Computed values

When NiPtIn4 (P4/mmm) is calculated with r²SCAN, the average net Bader charge per Ni atom is -0.64 e, the average net Bader charge per Pt atom is -1.30 e and the average net Bader charge per In atom is 0.48 e.
We ran r²SCAN on Ba6In2N (Fm-3m) and found that its electric field gradient Vzz at Ba is -6.85 ×10²¹ V/m², its asymmetry parameter of the electric field gradient at Ba is 0.00, its absolute value of the nuclear quadrupole coupling constant of barium is 39.1 MHz, its highest NQR transition frequency for Ba is 19.5 MHz, its electric field gradient Vzz at In is 0.00 ×10²¹ V/m² and its electric field gradient Vzz at N is 0.00 ×10²¹ V/m².
When AuInPt (Pmc2_1, no. 26) is calculated with r²SCAN, the unscreened Drude plasma frequency ħω_p is 5.93 eV, the smallest principal Drude plasma energy ħω_p is 4.65 eV, the lowest bulk plasmon energy is 10.46 eV, the plasmonic figure of merit −ε′/ε″ at 633 nm is 0.13, the solar absorptance of an opaque sample is 37 % and the luminous transmittance of a 10 nm thick film is 40 %.
When tetragonal nickel(II) chromite is calculated with r2SCAN+U shifted to the HSE06 gap, the ordinary refractive index at 589 nm is 2.22 and the refractive index along the c axis at 589 nm is 2.20.
We ran r2SCAN+rVV10 on S4SnSr2 (Cmmm, no. 65) and found that its electron density-of-states effective mass is 0.34 m_0, its effective DOS Nc (T = 300 K) is 4.9e+18 cm⁻³, its energy separation to the next conduction band is 2.12 eV, its mh* is 0.78 m_0, its mh* (DOS) is 1.0 m_0 and its effective density of states in the valence band at room temperature is 2.5e+19 cm⁻³.
We ran r²SCAN on MgPd3Zr2 (P-3m1, no. 164) and found that its ε1 at 633 nm is -2.8 and its imaginary permittivity ε″ at 633 nm is 10.
When BaLa5S8 (I-4, no. 82) is calculated with r²SCAN, the mean energy of the filled sulfur 3p states measured from the Fermi level is -4.41 eV.
We ran r²SCAN on O7RaRb2Ta2 (I4/mmm, no. 139) and found that its electron density-of-states effective mass is 1.2 m_0, its effective DOS Nc (T = 300 K) is 3.5e+19 cm⁻³, its energy separation to the next conduction band is 0.04 eV, its mh* is 2.8 m_0, its mh* (DOS) is 5.4 m_0 and its effective density of states in the valence band at room temperature is 3.1e+20 cm⁻³.
When Ta2CrFe (Cmcm) is calculated with r²SCAN, the unscreened Drude plasma frequency ħω_p is 2.65 eV, the smallest principal Drude plasma energy ħω_p is 2.42 eV, the lowest bulk plasmon energy is 20.95 eV, the solar absorptance of an opaque sample is 39 %, the luminous transmittance of a 10 nm thick film is 15 % and the bandwidth of hyperbolic dispersion is 0.00 eV.
We ran r²SCAN on IrO6PtSr (P312, no. 149) and found that its shear modulus μ is 40.9 GPa, its Young modulus is 109 GPa, its Poisson ratio is 0.33, its density is 7.47 g/cc, its B is 94.6 GPa and its universal anisotropic index is 0.73.
We ran r2SCAN+rVV10 on C14H17NO5 (P2_1, no. 4) and found that its ΔEf is -0.24 eV atom⁻¹.
When CoCr2O6Ti (R3, no. 146) is calculated with r2SCAN+U, the ΔEf is -2.42 eV atom⁻¹.